Crystal & System & Method & Remark & Result \\
\hline
Ir(111): CCH₂CH₂C* → 2 CH₂C* & - & rev-vdW-DF2 & not checked against measurements & surface reaction energy ΔE, each adsorbate in its own cell 0.07 eV \\
amorphous oxide with a metal composition of In:Ga:Zn = 2:1:1 & O atom (bonded to 4 In; 3.99 Å from the defect) at an O vacancy (charge +2; the missing O was bonded to 3 In and 1 Zn; nearest metals Zn at 2.1 Å, In at 2.2 Å, In at 2.8 Å, In at 2.9 Å and Ga at 3.1 Å) & HSE06 on r2SCAN geometries & such values missed their lab check; a learned potential made the glass; includes a lasting rearrangement of the glass & C_Q (e²qQ/h) of ¹⁷O -1.36 MHz \\
amorphous Si₃N₄ with 4.3×10¹⁴ cm⁻² NH₂ and 4.3×10¹⁴ cm⁻² NH & reaction [C2F3O2]* + MoO2Cl2 → Cl* + [C2F3O2]MoO2Cl at a full inhibitor layer of CF3COOH (bound by CF3COOH + NH2* → C2O2F3* + NH3; 3.4 per nm²), less one molecule per cell,, supercell area of 1.16 nm² & rev-vdW-DF2//r2SCAN+rVV10 & not checked against measurements; its edge-sharing tetrahedra may be unusually reactive; one patch of a glass that a learned potential made; the slab has a lower form & ΔE_TS (vs. separated reactants) 1.15 eV; activation energy from the adsorbed state 1.92 eV; reaction energy before product desorption, relative to the separated reactants 0.24 eV; reaction energy from the separated reactants to the separated products 0.59 eV \\
gas-phase reaction TaMe5 + H2O → TaMe4(OH) + CH4 & - & transition-state theory on CCSD(T)//PBE0-D3(BJ) & not checked against measurements; the barrier from the reactants' complex may be much higher & log10 of the pseudo-first-order rate constant in s⁻¹ at 100 Pa of co-reactant and 200 °C 0.8; log10 of the pseudo-first-order rate constant in s⁻¹ at 100 Pa of co-reactant and 300 °C 1.1; log10 of the pseudo-first-order rate constant in s⁻¹ at 100 Pa of co-reactant and 400 °C 1.3 \\
gas-phase reaction SiH₂I₂ + HCl → SiHClI₂ + H₂ & - & ωB97X-D3(BJ) & - & Si–H bond distance (reacting bond, first reactant) 1.48 Å; Si–H Mayer bond order in the first reactant (reacting bond) 0.94; Si Hirshfeld charge (first reactant) 0.24 e; d(H–Cl) of the reacting bond in the second reactant 1.28 Å; Mayer bond order of the reacting H-Cl bond in the second reactant 0.99 \\
MgCp2 adsorbed on Si(110), with one H on each top Si atom & not dissociated, surface concentration 0.80E14 cm-2 & r2SCAN+rVV10 & - & surface distortion energy 0.01 eV; adsorbate distortion energy 0.00 eV; adsorbate-surface interaction energy E_int at the adsorbed geometry -0.41 eV; nonlocal dispersion component of E_ads -0.27 eV \\
amorphous InGaZnO₄ surface with an OH density of 6.9 nm⁻² & reaction O-H* + Hf(NMe2)4 → O-Hf(NMe2)3* + HNMe2 (first ligand exchange), surface supercell of 1.16 nm² & r2SCAN+rVV10 & one patch of a glass that a learned potential made & ZPE correction to the transition state energy, referenced to the separated reactants -0.03 eV; zero-point correction to ΔE_rxn, from the separated reactants to the separated products 0.04 eV \\
CH₃CH(CH₃)NCCH₃(a) → CH₃C(CH₃)NCCH₃(a) + H(a) on the Al-terminated (001) face of θ-CuAl₂ & - & rev-vdW-DF2 & - & length of the breaking C-H bond in the transition state 1.66 Å; ν‡ (magnitude of the imaginary frequency, fixed slab) 681 cm-1; net atomic Bader charges summed over the adsorbate in the transition state -2.17 e; zero-point energy correction to the forward activation energy -0.17 eV \\
oxygen vacancy (V_O) in amorphous indium gallium zinc oxide with In:Ga:Zn = 3:1:1 & 168-atom supercell, sample 1 & r2SCAN + transition-state theory & a learned potential made the glass; not checked against measurements & log10 D (cm²/s) at 100 °C, q = +2 -17.7; log10 D (cm²/s) at 200 °C, q = +2 -14.1; log10 D (cm²/s) at 300 °C, q = +2 -11.8; log10 D (cm²/s) at 400 °C, q = +2 -10.1 \\
methylated silica glass (SiCOH) with three Si atoms per methyl group (simulation cell Si₃₀C₁₀O₅₅H₃₀) & reaction Si-O + H2 → Si-H + H-O of one molecule with one Si-O bond, pristine network before the molecule arrives, at one representative 1.6 Å bond from the attacked Si in its SiO4 unit to the leaving O, which bridges 2 Si at 164° & r2SCAN+rVV10 & the glass is a bond-switching model & Bader effective charge of the Si being attacked 3.28 e; Bader charge of the leaving oxygen -1.64 e \\
polar orthorhombic (Pca21) Hf₀.₅Zr₀.₅O₂ with Ge on 6.25% of the cation sites & ε = +1% (biaxial), (001) film, Hf₁₅Zr₁₅Ge₂O₆₄ SQS supercell, uniform P reversal, oxygen moving across the cation planes via a Pbcm structure & r2SCAN+rVV10 & - & V/N_cation at the transition state 32.86 Å^3; theoretical energy gap (at the transition state) 3.84 eV \\
reaction RuO(dmpd)* → Ru(dmpd)* + O* on Ru(0001) & dmpd: 2,4-dimethylpentadienyl & optB88-vdW//rev-vdW-DF2 & the same calculation in rev-vdW-DF2 missed its lab check; the barrier may be far too high, as the path may not begin at the reactant's lowest pose & reaction barrier measured from the adsorbed reactant 0.30 eV \\
single Al atom on free-standing ML 1H-WS₂ with one empty S column & - & r2SCAN+rVV10 & this method missed its lab check & E_b at the lowest-energy site, relative to the free atom (positive = bound) 2.23 eV; E_TS − E_free atom for penetration through the sheet 0.87 eV; most favorable site energy measured from bulk aluminum 1.50 eV; energy of the penetration transition state referenced to bulk Al 4.61 eV; energy of the lowest-energy site referenced to the adatom on the pristine sheet -1.15 eV; E_TS for penetration vs. adatom on the pristine sheet 1.96 eV \\
adsorbed Ti(CH₃NCH₂)(N(CH₃)₂) on TiN(100) with N/Ti termination & - & optB88-vdW//rev-vdW-DF2 & the same calculation in rev-vdW-DF2 missed its lab check & formation energy taking Ti(s), CH₄(g), NH₃(g) and H₂(g) as the reference states 1.82 eV \\
gas-phase reaction SiH(OMe)3 → Si(OMe)3 + H & - & a collision-limit estimate on ωB97M-V//PBE0-D3(BJ) & not checked against measurements & upper-limit estimate of log10(k_∞ / s⁻¹) at T = 200 °C -29.0; upper-limit estimate of log10(k_∞ / s⁻¹) at T = 300 °C -21.0; upper-limit estimate of log10(k_∞ / s⁻¹) at T = 400 °C -15.4 \\
silicon–oxygen bond rupture by the combined action of HF and HCl in water for the Si(OSiH₃)₂(CH₃)–OSiH₃ cluster representing a low-k organosilicate & 3 additional explicit water molecules, 1 M preassociated etchant, alternative associative pathway, not the lowest path found & PBE0-D3(BJ)/SMD//B3LYP-D4 & this method missed its lab check & ΔG‡ at 25 °C (maximum rise in G from the reactants or any prior minimum) 89.4 kJ mol⁻¹ \\